Computed values

r2SCAN+rVV10 gives VSnPt$_{2}$Se$_{8}$ in C2/m, no. 12 a net magnetic moment μ of 0.13 μ_B/atom.